DFT results

Compound & Symmetry & System & Theory & Remark & Result \\
\hline
NiSi & Pnma & unsupported (010) film with a thickness of 1.17 nm, made, 7 atomic layers & r²SCAN & - & relaxed interlayer distance between layers 1 and 2 from the top 1.566 Å; relaxed interlayer distance between layers 2 and 3 from the top 1.670 Å; relaxed interlayer distance between layers 3 and 4 from the top 1.651 Å \\
the gas-phase insertion ScBr3 + SiCl2 → Sc(SiBrCl2)Br2 & - & - & r2SCAN-D4//ωB97X-D3(BJ) & the same calculation in ωB97M-V missed its lab check on transition metals' reaction enthalpies; the bond is only partly broken in the product & heat of reaction ΔH at 298 K -102.5 kJ/mol \\
hydroxylated ZnO (wurtzite) (0001), 5.6 bridging OH/nm^2 & - & reaction O-H* + SnI4 → O-SnI3* + HI (first ligand exchange), 1.08 nm² cell & HSE06-D3(BJ)//r2SCAN+rVV10 & not checked against measurements; the polar slab has an unscreened field & binding energy before reaction (negative if bound) -3.41 eV; E(separated products) − E(separated reactants) -1.31 eV; product-complex energy relative to the separated reactants (products adsorbed, not yet desorbed) -1.52 eV; energy of desorption of the gaseous product 0.20 eV \\
Mg + Kr system (two neutral atoms in free space) & - & lowest electronic state found, relative to the separate atoms & scalar-relativistic LDA & not checked against measurements & pair interaction energy at an interatomic distance of 0.2 Å 8244.0 eV; pair interaction energy at an interatomic distance of 0.25 Å 5167.4 eV; pair interaction energy at an interatomic distance of 0.3 Å 3377.6 eV; pair interaction energy at an interatomic distance of 0.35 Å 2296.8 eV; pair interaction energy at an interatomic distance of 0.4 Å 1625.4 eV; pair interaction energy at an interatomic distance of 0.45 Å 1193.1 eV \\